{"compound": "orthorhombic AlGeSc", "space_group": "Pnma", "method": "DFT (r2SCAN)", "Sc 3d orbital occupancy per atom": 2.0, "E_F-referenced center of mass of the occupied Sc 3d partial DOS [eV]": -2.06, "Al 3p orbital occupancy per atom": 2.1, "E_F-referenced center of mass of the occupied Al 3p partial DOS [eV]": -4.69, "Ge 4s orbital occupancy per atom": 1.3, "E_F-referenced center of mass of the occupied Ge 4s partial DOS [eV]": -9.63}
{"compound": "C7H3CdNO4", "space_group": "P21/c", "method": "r²SCAN+rVV10", "N 2p orbital occupancy per atom": 3.6, "barycentre of the filled part of the N 2p band referenced to the valence band edge E_v [eV]": -4.19, "H 1s orbital occupancy per atom": 0.7, "barycentre of the filled part of the H 1s band referenced to the valence band edge E_v [eV]": -5.98}
{"compound": "Cs2U(BO3)2", "space_group": "R-3m", "method": "r²SCAN+U", "Cs 5p orbital occupancy per atom": 5.9, "barycentre of the filled part of the Cs 5p band referenced to the valence band edge E_v [eV]": -8.84, "U 6d orbital occupancy per atom": 1.5, "barycentre of the filled part of the U 6d band referenced to the valence band edge E_v [eV]": -5.41, "U 5f orbital occupancy per atom": 2.7, "barycentre of the filled part of the U 5f band referenced to the valence band edge E_v [eV]": -1.09}
{"compound": "orthorhombic Au3Ba2Bi5", "space_group": "Ibam", "method": "r²SCAN+rVV10", "Ba 5p orbital occupancy per atom": 6.0, "E_F-referenced center of mass of the occupied Ba 5p partial DOS [eV]": -14.24, "Au 5d orbital occupancy per atom": 9.7, "E_F-referenced center of mass of the occupied Au 5d partial DOS [eV]": -4.76, "Bi 6s orbital occupancy per atom": 1.9, "E_F-referenced center of mass of the occupied Bi 6s partial DOS [eV]": -11.03}
{"compound": "K2PaI2Br4", "space_group": "C2/m", "method": "r²SCAN+rVV10", "K 3p orbital occupancy per atom": 6.0, "barycentre of the filled part of the K 3p band referenced to the valence band edge E_v [eV]": -14.37, "Pa 6d orbital occupancy per atom": 2.3, "Pa 5f orbital occupancy per atom": 1.8, "barycentre of the filled part of the Pa 5f band referenced to the valence band edge E_v [eV]": -1.19, "I 5p orbital occupancy per atom": 5.3}
{"compound": "Ba2Au4InGe3", "space_group": "P-4m2", "method": "DFT (r2SCAN)", "In 5p orbital occupancy per atom": 2.3, "E_F-referenced center of mass of the occupied In 5p partial DOS [eV]": -3.16, "Ge 4s orbital occupancy per atom": 1.7, "E_F-referenced center of mass of the occupied Ge 4s partial DOS [eV]": -8.31, "Ge 4p orbital occupancy per atom": 3.2, "E_F-referenced center of mass of the occupied Ge 4p partial DOS [eV]": -2.91}
{"compound": "orthorhombic LaNb2O7Rb2", "space_group": "Cmcm", "method": "DFT (r2SCAN)", "Rb 4p orbital occupancy per atom": 5.9, "E_F-referenced center of mass of the occupied Rb 4p partial DOS [eV]": -13.07, "La 5d orbital occupancy per atom": 1.1, "E_F-referenced center of mass of the occupied La 5d partial DOS [eV]": -6.31, "La 4f orbital occupancy per atom": 0.2, "E_F-referenced center of mass of the occupied La 4f partial DOS [eV]": -4.85}
{"compound": "triclinic C11H18CdO10", "space_group": "P-1", "method": "r²SCAN+rVV10", "Cd 4d orbital occupancy per atom": 10, "barycentre of the filled part of the Cd 4d band referenced to the valence band edge E_v [eV]": -6.83, "H 1s orbital occupancy per atom": 0.5, "barycentre of the filled part of the H 1s band referenced to the valence band edge E_v [eV]": -6.31, "C 2p orbital occupancy per atom": 2.5, "barycentre of the filled part of the C 2p band referenced to the valence band edge E_v [eV]": -5.30}
{"compound": "trigonal BaCu2LaSi2", "space_group": "P-3m1", "method": "DFT (r2SCAN)", "Cu 3d orbital occupancy per atom": 9.7, "E_F-referenced center of mass of the occupied Cu 3d partial DOS [eV]": -3.08, "Si 3p orbital occupancy per atom": 3.6, "E_F-referenced center of mass of the occupied Si 3p partial DOS [eV]": -1.84}
{"compound": "monoclinic InLaRu", "space_group": "C2/m", "method": "DFT (r2SCAN)", "La 5d orbital occupancy per atom": 2.2, "E_F-referenced center of mass of the occupied La 5d partial DOS [eV]": -2.15, "La 4f orbital occupancy per atom": 0.3, "E_F-referenced center of mass of the occupied La 4f partial DOS [eV]": -1.42, "Ru 4d orbital occupancy per atom": 7.4, "E_F-referenced center of mass of the occupied Ru 4d partial DOS [eV]": -1.89}
{"compound": "monoclinic CaF8Li2Np", "space_group": "C2", "method": "r²SCAN+U", "Np 6d orbital occupancy per atom": 1.2, "barycentre of the filled part of the Np 6d band referenced to the valence band edge E_v [eV]": -4.42, "Np 5f orbital occupancy per atom": 3.5, "barycentre of the filled part of the Np 5f band referenced to the valence band edge E_v [eV]": -0.77, "F 2p orbital occupancy per atom": 5.6, "barycentre of the filled part of the F 2p band referenced to the valence band edge E_v [eV]": -3.33}
{"compound": "orthorhombic Au2Ba3Ge4Pd2", "space_group": "Immm", "method": "DFT (r2SCAN)", "Ba 5p orbital occupancy per atom": 6.0, "E_F-referenced center of mass of the occupied Ba 5p partial DOS [eV]": -13.61, "Pd 4d orbital occupancy per atom": 9.3, "E_F-referenced center of mass of the occupied Pd 4d partial DOS [eV]": -3.37, "Au 5d orbital occupancy per atom": 9.7, "E_F-referenced center of mass of the occupied Au 5d partial DOS [eV]": -4.79}